rev-vdW-DF2//r²SCAN+rVV10 run on bare NiSi(010), in the setting Pnma, whose b is the shortest axis, reaction MoCl5 → MoCl4* + Cl* at a full inhibitor layer of aniline (bound by aniline → C6H6N* + H*; 2.7 per nm²), 1.13 nm² cell (remark: not checked against measurements; the slab has a lower form) finished: energy change of reaction from isolated reactants to adsorbed products = -2.19 eV
r2SCAN meta-GGA run on InGaZnO4 (amorphous, low density, 4.75 g/cm³), Ga atom (bonded to 3 O; to 4 O without the defect; 2.47 Å from the defect) at an O vacancy (charge +2; the missing O was bonded to 1 Ga and 2 Zn; nearest metals Ga at 2.5 Å, Zn at 2.8 Å, Zn at 2.9 Å, In at 3.0 Å and Ga at 3.7 Å) (remark: not checked against measurements; a learned potential made the glass; without the cell's charged background, about 0.2 eV higher per unit of positive charge; with the core hole its sign may differ) finished: Ga 1s XPS binding energy shift (initial-state approximation) referenced to the mean of all Ga sites in the defect-free film = 1.49 eV, Ga 1s binding energy shift in the initial-state approximation, relative to the same atom without the defect = 1.10 eV